When La2TaNb3Ir4 (C222) is calculated with MACE-MPA-0 (machine-learned potential), the energy of formation is -0.58 eV/atom.
We ran mBEEF on monoclinic ScBiSe₃ (scandium bismuth selenide) (P2₁/m) and found that its energy of formation is -1.07 eV/atom.
When tetragonal Pd-Ni-Tl compound PdNi₂Tl (P4/mmm) is calculated with rMS-RPBEl, the energy of formation is 0.10 eV/atom.
We ran r2SCAN+rVV10 on rhombohedral hafnium indium carbide (R3m) and found that its energy of formation is -0.85 eV/atom.
We ran SevenNet-0 (machine-learned potential) on tetragonal W₂MoB₂ (tungsten molybdenum boride) (P4/mbm) and found that its energy of formation is -0.43 eV/atom.
When trigonal CsYCdBr₆ (cesium yttrium cadmium bromide) (P312) is calculated with DFT-r2SCAN, the energy of formation is -1.91 eV/atom.
When post-perovskite MgGeO3 (Cmcm) is calculated with MS0, the energy of formation is -2.18 eV/atom. Experimentally, MgGeO3 (phase not stated) has a formation enthalpy of -1208.3 kJ/mol, or -2.5046 eV/atom (298 K).
When In4AlN5 (R3m) is calculated with DFT-PBEsol, the energy of formation is -0.21 eV/atom.